Simulation summary

Calculations on Ag5InGa2 (Immm) with r2SCAN meta-GGA yield an imaginary part of the interband dielectric function at 0.5 eV of 116, an imaginary part of the interband dielectric function at 0.75 eV of 69, an imaginary part of the interband dielectric function at 1 eV of 48, an imaginary part of the interband dielectric function at 1.25 eV of 44, an imaginary part of the interband dielectric function at 1.5 eV of 28 and an imaginary part of the interband dielectric function at 2 eV of 15.

Calculations on the vanadium rhodium germanide VRhGe (No. 129) with r2SCAN meta-GGA yield an imaginary part of the interband dielectric function at 3 eV of 18 and an imaginary part of the interband dielectric function at 5 eV of 11.

With r2SCAN meta-GGA, we obtain for intermetallic CaPdAl5 (No. 123) an imaginary part of the interband dielectric function at 0.5 eV of 28, an imaginary part of the interband dielectric function at 0.75 eV of 26, an imaginary part of the interband dielectric function at 1 eV of 19, an imaginary part of the interband dielectric function at 1.25 eV of 25, an imaginary part of the interband dielectric function at 1.5 eV of 29 and an imaginary part of the interband dielectric function at 2 eV of 32.

Calculations on Au4Zn3Al (I4/mmm) with r2SCAN meta-GGA yield an imaginary part of the interband dielectric function at 3 eV of 9.0 and an imaginary part of the interband dielectric function at 5 eV of 3.2.

With r2SCAN meta-GGA, we obtain for intermetallic La8Y2Mg (No. 12) an imaginary part of the interband dielectric function at 3 eV of 7.9 and an imaginary part of the interband dielectric function at 5 eV of 3.5.

With r2SCAN meta-GGA, we obtain for intermetallic LaPt2Zn9 (No. 141) an imaginary part of the interband dielectric function at 0.5 eV of 109, an imaginary part of the interband dielectric function at 0.75 eV of 66, an imaginary part of the interband dielectric function at 1 eV of 46, an imaginary part of the interband dielectric function at 1.25 eV of 40, an imaginary part of the interband dielectric function at 1.5 eV of 34 and an imaginary part of the interband dielectric function at 2 eV of 22.

With r2SCAN meta-GGA, we obtain for ZrTiCSe (No. 164) an imaginary part of the interband dielectric function at 3 eV of 9.2 and an imaginary part of the interband dielectric function at 5 eV of 11.

Calculations on intermetallic La6FeNiIn2 (No. 107) with r2SCAN meta-GGA yield an imaginary part of the interband dielectric function at 0.5 eV of 56, an imaginary part of the interband dielectric function at 0.75 eV of 51, an imaginary part of the interband dielectric function at 1 eV of 27, an imaginary part of the interband dielectric function at 1.25 eV of 22, an imaginary part of the interband dielectric function at 1.5 eV of 22 and an imaginary part of the interband dielectric function at 2 eV of 17.

Calculations on Mg3HfNi8 (R3m) with r2SCAN meta-GGA yield an imaginary part of the interband dielectric function at 3 eV of 11 and an imaginary part of the interband dielectric function at 5 eV of 7.5.

With r2SCAN meta-GGA, we obtain for intermetallic SrPd5In7 (No. 44) an imaginary part of the interband dielectric function at 3 eV of 10 and an imaginary part of the interband dielectric function at 5 eV of 6.1.

Calculations on the silver tin telluride AgSn4Te5 (No. 139) with r2SCAN+rVV10 yield an imaginary part of the interband dielectric function at 3 eV of 15 and an imaginary part of the interband dielectric function at 5 eV of 3.6.

With r2SCAN meta-GGA, we obtain for the strontium gold zinc germanide SrAu2ZnGe (No. 44) an imaginary part of the interband dielectric function at 0.5 eV of 10, an imaginary part of the interband dielectric function at 0.75 eV of 25, an imaginary part of the interband dielectric function at 1 eV of 16, an imaginary part of the interband dielectric function at 1.25 eV of 16, an imaginary part of the interband dielectric function at 1.5 eV of 25 and an imaginary part of the interband dielectric function at 2 eV of 26.

Calculations on the silver bismuth tin telluride AgBiSn2Te4 (No. 10) with r2SCAN+rVV10 yield an imaginary part of the interband dielectric function at 0.5 eV of 29, an imaginary part of the interband dielectric function at 0.75 eV of 57, an imaginary part of the interband dielectric function at 1 eV of 60, an imaginary part of the interband dielectric function at 1.25 eV of 67, an imaginary part of the interband dielectric function at 1.5 eV of 46 and an imaginary part of the interband dielectric function at 2 eV of 29.

With r2SCAN meta-GGA, we obtain for HfPd2Pt5 (Fmmm) an imaginary part of the interband dielectric function at 3 eV of 12 and an imaginary part of the interband dielectric function at 5 eV of 8.2.

Calculations on intermetallic V5MnRu2 (No. 139) with r2SCAN meta-GGA yield an imaginary part of the interband dielectric function at 0.5 eV of 65, an imaginary part of the interband dielectric function at 0.75 eV of 42, an imaginary part of the interband dielectric function at 1 eV of 39, an imaginary part of the interband dielectric function at 1.25 eV of 37, an imaginary part of the interband dielectric function at 1.5 eV of 35 and an imaginary part of the interband dielectric function at 2 eV of 42.

Calculations on HfNbRh6 (P-6m2) with r2SCAN meta-GGA yield an imaginary part of the interband dielectric function at 3 eV of 26 and an imaginary part of the interband dielectric function at 5 eV of 12.

With r2SCAN meta-GGA, we obtain for CaCuAl2 (Cmcm) an imaginary part of the interband dielectric function at 3 eV of 15 and an imaginary part of the interband dielectric function at 5 eV of 4.8.

Calculations on MgTi2Ta (P4/mmm) with r2SCAN meta-GGA yield an imaginary part of the interband dielectric function at 3 eV of 13 and an imaginary part of the interband dielectric function at 5 eV of 7.8.

Calculations on intermetallic Ca2NiPd3Sn4 (No. 115) with r2SCAN meta-GGA yield an imaginary part of the interband dielectric function at 0.5 eV of 50, an imaginary part of the interband dielectric function at 0.75 eV of 58, an imaginary part of the interband dielectric function at 1 eV of 32, an imaginary part of the interband dielectric function at 1.25 eV of 25, an imaginary part of the interband dielectric function at 1.5 eV of 18 and an imaginary part of the interband dielectric function at 2 eV of 9.6.

With r2SCAN meta-GGA, we obtain for Nb3RhC (Cmcm) an imaginary part of the interband dielectric function at 0.5 eV of 79, an imaginary part of the interband dielectric function at 0.75 eV of 59, an imaginary part of the interband dielectric function at 1 eV of 50, an imaginary part of the interband dielectric function at 1.25 eV of 40, an imaginary part of the interband dielectric function at 1.5 eV of 35 and an imaginary part of the interband dielectric function at 2 eV of 25.

With r2SCAN meta-GGA, we obtain for Mg4PtAg2 (R-3m) an imaginary part of the interband dielectric function at 3 eV of 6.5 and an imaginary part of the interband dielectric function at 5 eV of 3.5.

With r2SCAN meta-GGA, we obtain for intermetallic NiIr2Pt (No. 25) an imaginary part of the interband dielectric function at 3 eV of 15 and an imaginary part of the interband dielectric function at 5 eV of 6.1.

With r2SCAN meta-GGA, we obtain for intermetallic MgIn5 (No. 187) an imaginary part of the interband dielectric function at 0.5 eV of 293, an imaginary part of the interband dielectric function at 0.75 eV of 105, an imaginary part of the interband dielectric function at 1 eV of 63, an imaginary part of the interband dielectric function at 1.25 eV of 45, an imaginary part of the interband dielectric function at 1.5 eV of 28 and an imaginary part of the interband dielectric function at 2 eV of 11.

Calculations on the nickel gallium germanide Ni5Ga2Ge (No. 139) with r2SCAN meta-GGA yield an imaginary part of the interband dielectric function at 0.5 eV of 59, an imaginary part of the interband dielectric function at 0.75 eV of 69, an imaginary part of the interband dielectric function at 1 eV of 65, an imaginary part of the interband dielectric function at 1.25 eV of 43, an imaginary part of the interband dielectric function at 1.5 eV of 28 and an imaginary part of the interband dielectric function at 2 eV of 16.